Compound & Space group & Theory & Result \\
\hline
Tl2LuSc5Te10 & #12 & DFT-HSE06 & computed lowest direct bandgap 1.27 eV; computed band gap including spin-orbit coupling 0.89 eV; density 5.76 g/cm³; decomposition energy ΔE_d (compound minus competing phases) 6 meV per atom \\
RaAl12O19 & #186 & DFT-HSE06 & computed lowest direct bandgap 6.55 eV; computed band gap including spin-orbit coupling 6.16 eV \\
RaSrCu4O8 & #65 & DFT-HSE06 & computed lowest direct bandgap 3.02 eV; density 5.40 g/cm³; decomposition energy ΔE_d (compound minus competing phases) 10 meV per atom \\
ScGaO3 & P63cm & DFT-HSE06 & computed lowest direct bandgap 5.07 eV; density 4.98 g/cm³; decomposition energy ΔE_d (compound minus competing phases) 3 meV per atom \\